SnO(001) on BP(110) | r2SCAN+rVV10 | work per unit area to separate the interface into two free surfaces 0.816 J/m2 | shortest nearest-neighbor distance across the interface 2.32 Å | dipole potential step across the interface -1.55 eV
Cmcm KCuO2(010) on Fm-3m CaSe(100) | r2SCAN+rVV10 | work per unit area to separate the interface into two free surfaces 0.231 J/m2 | shortest nearest-neighbor distance across the interface 3.16 Å | dipole potential step across the interface -0.847 eV
Fm-3m LaTe(100) on Pm-3m MgPd(110) | r2SCAN+rVV10 | work per unit area to separate the interface into two free surfaces 1.50 J/m2 | shortest nearest-neighbor distance across the interface 2.81 Å | contact potential difference (CPD) -1.35 eV
BeSe(110) on VFeSb(110) | r2SCAN+rVV10 | work per unit area to separate the interface into two free surfaces 0.866 J/m2 | shortest nearest-neighbor distance across the interface 2.26 Å | dipole potential step across the interface 0.370 eV
Fm-3m NbC(100) on Fm-3m HoAs(100) | r2SCAN+rVV10 | work per unit area to separate the interface into two free surfaces 1.11 J/m2 | shortest nearest-neighbor distance across the interface 2.56 Å | contact potential difference (CPD) -0.316 eV
Sr3SnO(110) on Cu(110), fit 2 | r2SCAN+rVV10 | work per unit area to separate the interface into two free surfaces 1.29 J/m2 | shortest nearest-neighbor distance across the interface 2.90 Å | contact potential difference (CPD) -2.66 eV
SiO2(001) (P4_32_12) on Cu3NbS4(100) | r2SCAN+rVV10 | work per unit area to separate the interface into two free surfaces 0.888 J/m2 | shortest nearest-neighbor distance across the interface 1.80 Å
Y2SiO5(10-1) on HfSiO4(100) | r2SCAN+rVV10 | work per unit area to separate the interface into two free surfaces 1.56 J/m2 | shortest nearest-neighbor distance across the interface 2.16 Å | dipole potential step across the interface -1.42 eV
ScAl3C3(0001) on MgAl2O4(111) | r2SCAN+rVV10 | work per unit area to separate the interface into two free surfaces 4.18 J/m2 | shortest nearest-neighbor distance across the interface 2.02 Å | dipole potential step across the interface 1.84 eV
P63/mmc WB2(0001) on I-42d CuAlSe2(110) | r2SCAN+rVV10 (remark: this method failed a lab check: work of separation) | work per unit area to separate the interface into two free surfaces 2.43 J/m2
In(110) on LaRh2(100) | r2SCAN+rVV10 | work per unit area to separate the interface into two free surfaces 2.85 J/m2 | shortest nearest-neighbor distance across the interface 2.67 Å | contact potential difference (CPD) 0.721 eV
Pn-3m Cu2O(110) on I41/amd Mg2NF(001) | r2SCAN+rVV10 | work per unit area to separate the interface into two free surfaces 1.86 J/m2 | shortest nearest-neighbor distance across the interface 1.83 Å | dipole potential step across the interface 1.04 eV
Ti2AlN(0001) on Cu(111) | r2SCAN+rVV10 | work per unit area to separate the interface into two free surfaces 4.40 J/m2 | shortest nearest-neighbor distance across the interface 2.46 Å | contact potential difference (CPD) -0.0299 eV
PtSi(100) on MoN(10-10) | r2SCAN+rVV10 | work per unit area to separate the interface into two free surfaces 2.75 J/m2 | shortest nearest-neighbor distance across the interface 1.73 Å | contact potential difference (CPD) 0.620 eV
Cu3Al(100) on V6C5(0001) | r2SCAN+rVV10 | work per unit area to separate the interface into two free surfaces 3.81 J/m2 | shortest nearest-neighbor distance across the interface 1.96 Å | contact potential difference (CPD) -0.576 eV
Cu3Ge(100) on TiGe2(010) | r2SCAN+rVV10 | work per unit area to separate the interface into two free surfaces 1.85 J/m2 | shortest nearest-neighbor distance across the interface 2.37 Å | contact potential difference (CPD) 0.180 eV
P21/m TaS3(10-1) on P42/mnm TaO2(110) | r2SCAN+rVV10 | work per unit area to separate the interface into two free surfaces 0.724 J/m2 | shortest nearest-neighbor distance across the interface 2.36 Å
P42/mnm IrO2(100) on Cmce CoGe2(201) | r2SCAN+rVV10 | work per unit area to separate the interface into two free surfaces 2.86 J/m2 | shortest nearest-neighbor distance across the interface 1.81 Å | contact potential difference (CPD) 1.38 eV
Hf3Si2(100) on Au(111) | r2SCAN+rVV10 | work per unit area to separate the interface into two free surfaces 3.42 J/m2 | shortest nearest-neighbor distance across the interface 2.42 Å | contact potential difference (CPD) -1.77 eV
MgTiO3(01-12) on Cu2CdSnTe4(101) | r2SCAN+rVV10 | work per unit area to separate the interface into two free surfaces 0.567 J/m2 | shortest nearest-neighbor distance across the interface 2.14 Å | dipole potential step across the interface -1.04 eV
YH2(111) on Al2TiO5(010) | r2SCAN+rVV10 (remark: this method failed a lab check: work of separation) | work per unit area to separate the interface into two free surfaces 1.41 J/m2
Ca3AsN(100) on SrTiO3(110) | r2SCAN+rVV10 | work per unit area to separate the interface into two free surfaces 0.947 J/m2 | shortest nearest-neighbor distance across the interface 2.17 Å | dipole potential step across the interface -1.73 eV
InGaAs2(112) [zincblende (110)] on Ca2SnO4(010) | r2SCAN+rVV10 | work per unit area to separate the interface into two free surfaces 1.55 J/m2 | shortest nearest-neighbor distance across the interface 1.88 Å | dipole potential step across the interface -0.254 eV
CdTe(110) on Ca3SiO(001) | r2SCAN+rVV10 | work per unit area to separate the interface into two free surfaces 1.28 J/m2 | shortest nearest-neighbor distance across the interface 2.77 Å | dipole potential step across the interface 2.49 eV
P63mc CdS(10-10) on P-3m1 SrZn2P2(0001) | r2SCAN+rVV10 | work per unit area to separate the interface into two free surfaces 0.946 J/m2 | shortest nearest-neighbor distance across the interface 2.33 Å | dipole potential step across the interface 0.633 eV
Rh(111) on TiS2(0001) | r2SCAN+rVV10 (remark: this method failed a lab check: work of separation) | work per unit area to separate the interface into two free surfaces 1.75 J/m2
Ni3S2(10-11) on bcc W(110) | r2SCAN+rVV10 | work per unit area to separate the interface into two free surfaces 3.30 J/m2 | shortest nearest-neighbor distance across the interface 2.34 Å | contact potential difference (CPD) -0.244 eV
Sb(0001)/anatase-structured TiO2(001) interface | r2SCAN+rVV10 (remark: this method failed a lab check: a work of adhesion's change between two substrates) | reversible work per unit area to separate the interface into two free surfaces 0.340 J/m2 | adhesion energy Wad (capped at twice the metal's surface energy) 0.338 J/m2 | equilibrium wetting angle θeq 82.8 °
LiTl(110) on CoPt(001), fit 2 | r2SCAN+rVV10 | work per unit area to separate the interface into two free surfaces 2.85 J/m2 | shortest nearest-neighbor distance across the interface 2.56 Å | contact potential difference (CPD) -1.43 eV
P21/m MoTe2(001) on R3m MoS2(0001) | r2SCAN+rVV10 (remark: this method failed a lab check: work of separation) | work per unit area to separate the interface into two free surfaces 0.290 J/m2
Fm-3m Pt(100) on Fd-3m PrMg2(100) | r2SCAN+rVV10 | work per unit area to separate the interface into two free surfaces 4.49 J/m2 | shortest nearest-neighbor distance across the interface 2.53 Å | contact potential difference (CPD) 2.59 eV
WC(11-20) on CdCl2(0001) | r2SCAN+rVV10 (remark: this method failed a lab check: work of separation) | work per unit area to separate the interface into two free surfaces 0.594 J/m2